DFT results

| formula | space group | case | theory | remark | result |
|---|---|---|---|---|---|
| CuPt3 | C2/m | neutral nitrogen at an interstitial site, 36-atom supercell, Pt-rich conditions | PET-MAD-S 1.6 (machine-learned potential) | - | E_f 2.54 eV |
| ScHfBi | P4/nmm | - | r2SCAN | - | atomic volume 24.2 A^3/atom |
| Sc5SiS4 | I4/m | gallium dopant on a silicon site, substituted fraction x = 1/4 | HSE06 | - | electronic density of states near the Fermi level (within about 0.4 eV) 0.328 states/eV per atom |
| SnPbSSe | Cm | (010) surface, slab thickness = 10.6 Å | PBEsol | - | conduction band minimum below the vacuum level 4.01 eV |
| IrLa3O7 | Cmcm | - | PBEsol | - | incompressibility 126 GPa |
| CuFrO | Cmcm | (100) surface, slab thickness = 15.2 Å | PBEsol | - | ionization potential 2.41 eV |
| Zr4Ag4Si5Ge3 | I-42m | - | PBEsol | - | electronic density of states near the Fermi level (within about 0.4 eV) 0.388 states/eV per atom; mixing energy relative to ZrAgGe2 and ZrAgSi2 in the P4/nmm structure 9.945 meV per atom |
| B5N4P | Imm2 | C substituting for N (site 2 of 2), 1 in 20 | r2SCAN | - | substitution energy 1.68 eV |
| ordered In0.75Al0.25P0.5As0.5 | Cmm2 | - | PBEsol | - | hole effective mass (harmonic mean over directions) 0.136 m0 |
| Pd4RuSc5 | P4/mmm | - | PBEsol | - | heat of formation -0.85 eV per atom |
| Mn3Ti | P3m1 | neutral manganese antisite on the titanium site (next to 12 Mn and 4 Ti), 36-atom supercell | PBEsol | - | electronic density of states near the Fermi level (within about 0.4 eV) 1.307 states/eV per atom; spin polarisation near the Fermi level -1.55 %; total spin moment per cell 10.95 μ_B; largest atomic spin magnetic moment 2.733 μ_B |
| AgAuMgSr | R3m | - | PBEsol | - | electronic density of states near the Fermi level (within about 0.2 eV) 0.450 states/eV per atom; mean carrier speed at the Fermi energy 7.401 10⁵ m/s; G_H 21.88 GPa; polycrystalline Young's modulus (Hill) 56.23 GPa; elastic modulus C11 93.14 GPa; elastic modulus C12 41.29 GPa |
| inverse Heusler CoFe2Ge | - | (110) surface, slab thickness = 4.0 Å | PBEsol | doubtful | electronic density of states near the Fermi level (within about 0.2 eV) 1.108 states/eV per atom; spin polarisation near the Fermi level -48.92 % |
| Pt4LuY3Li4Ge4 | P-43m | - | vdW-DF2 | doubtful: it includes the strain energy of another functional's geometry | mixing energy relative to LiLuPtGe and LiYPtGe in the F-43m structure 0.010 meV per atom |
| CaMnIrGe2 | I-4m2 | (100) surface, 4.0 Å film | v2-sregTM | - | electronic density of states near the Fermi level (within about 0.2 eV) 0.644 states/eV per atom; spin polarisation near the Fermi level 1.02 %; largest atomic spin magnetic moment 3.753 μ_B |
| Zr4GeC2As | - | (11-20) film, about 8 Å thick, with Hf for the outermost Zr | HSE06 | - | calculated band-gap energy 0.00 eV |
| NaKTeBr6 | P312 | neutral lithium at an interstitial site, 27-atom supercell | HSE06 | - | calculated largest energy gap near the Fermi level 2.676 eV; calculated occupied-unoccupied gap 0.000 eV; total spin moment per cell 1 μ_B; largest atomic spin magnetic moment 0.146 μ_B |
| AgNiPd6 | P4/mmm | neutral nickel antisite on the palladium site (next to 2 Ag, 2 Ni and 8 Pd), 32-atom supercell, referenced to the pure elements | SevenNet-0 (machine-learned potential) | - | E_f 0.25 eV |
| Hg8Zn4Se6Te3S3 | Cm | - | PBEsol | - | calculated band-gap energy 0.00 eV |
| ordered Ga0.25Al0.75As0.75Sb0.25 | P3m1 | (11-20) surface, slab thickness = 4.1 Å | PBEsol | - | E_surf 0.55 J/m^2 |
| Mn2GeBr6 | C2/m | 2D sheet, 2 ML | HISS | - | calculated band-gap energy 4.10 eV |
| Mg5Zn4Al4 | P-1 | neutral Zn-on-Mg antisite (4-fold site), 26-atom cell | SOGGA | - | electronic density of states near the Fermi level (within about 0.4 eV) 0.391 states/eV per atom |
| MgB2C2 | Pnnm | neutral carbon vacancy defect, 60-atom supercell, referenced to the pure elements | HSE06 | doubtful: it includes the strain energy of another functional's geometry | E_f 4.90 eV |
| TlK2SbCl6 | R3 | neutral chlorine vacancy defect (site 1 of 2), 30-atom supercell, referenced to the pure elements | HSE06 | doubtful: it includes the strain energy of another functional's geometry | E_f 2.64 eV |